Computed values

r2SCAN+U run on rhombohedral LiCrTc2O6 (space group R3) finished: compression modulus = 177 GPa
r2SCAN run on monoclinic Na2ZnBe2O4 (space group Cm) finished: compression modulus = 65 GPa
r2SCAN run on monoclinic lithium pertechnetate (space group P21/c) finished: compression modulus = 26 GPa
r2SCAN run on cubic Ba2CaMoO6 (space group Fm-3m) finished: compression modulus = 123 GPa
r2SCAN run on cubic hafnium dinitride (space group Pa-3) finished: compression modulus = 249 GPa
r2SCAN run on tetragonal K5Sr4Ta5Tc4O27 (space group P4/mmm) finished: compression modulus = 187 GPa
r2SCAN run on cubic chromium ditelluride (space group Pa-3) finished: compression modulus = 47 GPa
r2SCAN run on monoclinic Mn13Pd7Ga (space group C2) finished: compression modulus = 115 GPa
r2SCAN+rVV10 run on Bi3O2S2Cl (space group I4mm) finished: compression modulus = 68 GPa
r2SCAN+U run on MnVO3-I finished: compression modulus = 167 GPa
r2SCAN run on cubic Pd8Be7 (space group Pm-3m) finished: compression modulus = 181 GPa
r2SCAN+U run on trigonal VSi2B2O8 (space group P-3) finished: compression modulus = 163 GPa
r2SCAN run on SrCdInBi2 (space group R-3m) finished: compression modulus = 35 GPa
r2SCAN run on Zr3MnCuAs4 (space group P63mc) finished: compression modulus = 111 GPa
r2SCAN run on Hf4W7Tc3Zn2 (space group P4/mmm) finished: compression modulus = 210 GPa
r2SCAN run on WFe2Co9Ga4 (space group P4/mmm) finished: compression modulus = 197 GPa
r2SCAN+U run on NiRuSbO6 (space group Cmmm) finished: compression modulus = 202 GPa
r2SCAN run on cubic NaRuAlH6 (space group F-43m) finished: compression modulus = 83 GPa
r2SCAN run on LaCo (space group I41/amd) finished: compression modulus = 32 GPa
r2SCAN run on rhombohedral Ca2Zr4MnZnAs7 (space group R3m) finished: compression modulus = 86 GPa
r2SCAN run on FePdPt6 (space group Fm-3m) finished: compression modulus = 248 GPa
r2SCAN run on orthorhombic FeNi2 (space group Cmmm) finished: compression modulus = 200 GPa
r2SCAN run on triclinic CrIr2MoO10 (space group P1) finished: compression modulus = 158 GPa
r2SCAN+U run on triclinic Li2FeV(P2O7)2 (space group P1) finished: compression modulus = 69 GPa